When the gas-phase oxidative addition of HCl to IrCl(CO)3 to form IrHCl2(CO)3 is calculated with transition-state theory with Eckart tunneling on ωB97M-V//ωB97X-D3(BJ) (remark: this method missed its lab check on rates; may be far slower at low pressure), the log10 of the reaction probability per collision (100 °C, high-pressure limit) is -16.3, the log10 of the reaction probability per collision (200 °C, high-pressure limit) is -13.8, the log10 of the reaction probability per collision (300 °C, high-pressure limit) is -12.1 and the log10 of the reaction probability per collision (400 °C, high-pressure limit) is -10.9.